r²SCAN predicts that PtPd₃P in C2/m, #12 has a mean nearest-neighbour (NN) distance of phosphorus for a coordination number of 8 of 2.407 angstrom.